Calculated properties

Within HSE, interstitial Si diffusion in MoS2 (moly disulfide) [P6_3/mmc, hexagonal] (bulk 2H, q=0) is found to have a (0 0 1) in-plane migration barrier of 0.61 eV.
Substitutional Cl on the O site neighboring substitutional Si on the Zr site (Cl_O–Si_Zr) in baddeleyite (zirconium(IV) oxide) was studied in PBE0, where its binding energy Eb (energy released on pairing) for Cl_O[1+] + Si_Zr[0] → (Cl_O-Si_Zr)[1+] equals 1.51 eV.
A Li interstitial (Li_i) in fibrous red elemental phosphorus [P-1, triclinic] (in the growth that favours it most) was studied in r2SCAN+rVV10 with HSE06 band edges, where its formation energy (charge +1, Fermi level at VBM) equals -0.99 eV and its formation energy (charge 0, Fermi level at VBM) equals 1.25 eV.
Within r2SCAN on a learned potential's paths, Li vacancy hopping in RbLiMo3O10 [Pnma, orthorhombic] (ion charge: 1, path: the easiest) is found to have a migration energy barrier of 1.18 eV.
the Zr5AlPb3(10-10) surface [P6_3/mcm, hexagonal] (terminated by Pb over Zr) was studied in r²SCAN, where its tensile surface stress τ averaged over in-plane directions equals 2.4 N/m.
A F-on-O antisite defect (F_O) in KBOF2 [P2_1/c, monoclinic] (site 4e at 0.2 0.14 0.3) was studied in r2SCAN with HSE06 band edges, where its transition level (1+/1−) above Ev equals 5.76 eV and its transition level (1+/1−) below Ec equals 2.35 eV.
S vacancy in zinc-blende CdS [F-43m] (in the growth that favours it most) was studied in r2SCAN with HSE06 band edges, where its defect formation energy with EF halfway between the VBM and CBM equals 0.90 eV.
A (110) slab of CaB3O5(OH) [Pna2_1, orthorhombic] (terminated by H over O and H, from the bulk band edges) was studied in HSE, where its electron affinity equals 0.7 eV.
Within r2SCAN+rVV10 with HSE06 band edges, a Mg self-interstitial (Mg_i) in Mg3TeSe2 [Cc, monoclinic] (remark: further charges may be stable) is found to have a double donor level (2+/1+) above Ev of 2.70 eV, a double donor level (2+/1+) below Ec of 0.54 eV, a donor level (1+/0) above Ev of 3.10 eV and a donor ionization energy (1+/0) of 0.14 eV.
Within r2SCAN with HSE06 band edges, a Tb-on-Li antisite defect (Tb_Li) in LiTbSe2 [R-3m, rhombohedral] (in the growth that favours it most) (remark: further charges may be stable) is found to have a defect formation energy with EF halfway between the VBM and CBM of -1.73 eV.
Within RPA+ on HSE06's orbitals, I vacancy hopping in NaI (sodium iodide) (rock-salt, q=+1) is found to have an Em (shortest jump, 4.57 Å) of 0.77 eV.
Within r²SCAN, a neutral vacancy on the O sublattice (V_O) in SrNb8O14 [Pbam, orthorhombic] (site 4h at 0.23 0.68 0.5, O-rich) is found to have a formation energy before geometry optimization of 5.41 eV and a change in total magnetic moment of 0.0 μ_B.
the CuTi2O2(PO4)2(001) surface [P2_1/c, monoclinic] (terminated by Ti over O) was studied in r²SCAN, where its specific surface energy equals 1.4 J m⁻².
Within HSE, the (103) surface of CsBa2Cr2F11 [I4/mmm] (ending in half a plane of F over 2 F, from the bulk band edges) is found to have an electron affinity of 1.8 eV.
the Mn5Ir(001) surface [Cmmm, orthorhombic] (terminated by 3 Mn over Mn2Ir) was studied in r²SCAN, where its work function equals 4.2 eV.
Within r²SCAN, the ordered ZnSe0.5S0.5(100) surface [P-4m2, tetragonal] (terminated by ZnSe over ZnS, from the bulk band edges) is found to have an electron affinity of 4.0 eV.
Within r2SCAN with HSE06 band edges, substitutional Cl on the O site (Cl_O) in Ag2Ti4O9 [C2/m, monoclinic] (site 4i at 0.48 0 0.14, in equilibrium with the phases into which the crystal would decompose) is found to have a defect formation energy with EF halfway between the VBM and CBM of 1.84 eV.
Within r2SCAN+rVV10, the Sc5Te4(310) surface [I4/m, tetragonal] (terminated by Te over Sc, Te and Sc) is found to have a specific surface energy of 0.6 J m⁻².
the CaAs3(100) surface [P-1, triclinic] (terminated by As over Ca) was studied in r²SCAN, where its tensile surface stress τ averaged over in-plane directions equals 0.6 N/m.
Within r2SCAN with HSE06 band edges, N on Se's site in rhombohedral AgBiSe2 [R-3m] (in the growth that favours it most) is found to have a formation energy (charge 0, Fermi level at VBM) of 3.63 eV and a formation energy (charge -1, Fermi level at VBM) of 3.63 eV.
Within r2SCAN+rVV10 with HSE06 band edges, a Si-on-Al antisite defect (Si_Al) in AgAlSiSe4 [I-4, tetragonal] (remark: further charges may be stable) is found to have a transition level (1+/1−) above Ev of 2.08 eV and a transition level (1+/1−) below Ec of 0.86 eV.
F migration by the vacancy mechanism in SrF2 (fluorite-type, charge +1) was studied in CCSD(T) embedded in RPA+, where its Em (shortest jump, 2.90 Å) equals 0.36 eV.
Within r²SCAN, the ZrCr2(001) surface [I4_1/amd, tetragonal] (terminated by Zr over 2 Cr and, on the other side, terminated by 2 Cr over Zr) is found to have a mean E_surf of 1.96 J m⁻² and an average isotropic surface stress (positive = tensile) of -0.4 N/m.
Within r2SCAN+rVV10, the In3AsP2(010) surface [Cc, monoclinic] (terminated by In2AsP over In2P2) is found to have a specific surface energy of 0.8 J m⁻².